Calculated properties

Calculations on the initial uptake of bis(cyclopentadienyl)ruthenium after the inhibitor pyridine (100 Pa; a layer with a one-molecule gap in each cell wherever it stays) on bare Cu(111) against SiOCH (modelled by methylated amorphous SiO$_{2}$ with 2.8 Si-CH$_{3}$ and 1.4 OH per nm²) (precursor gas at 10 Pa) with transition-state theory on optB88-vdW//r2SCAN+rVV10 (no better than guessing on published processes) (remark: r2SCAN+rVV10 missed its lab check on sticking probabilities; first steps on ideal surfaces, not a film's selectivity; one patch of a glass that a learned potential made; the slab may have a lower form; this approach missed its lab check on selectivity; uptake on Cu(111) is rough; uptake on SiOCH may be too low) yield a base-10 logarithm of the uptake rate on Cu(111) relative to SiOCH at 150 °C of 11.2, a base-10 logarithm of the uptake rate on Cu(111) relative to SiOCH at 250 °C of 8.3 and a base-10 logarithm of the uptake rate on Cu(111) relative to SiOCH at 350 °C of 6.5.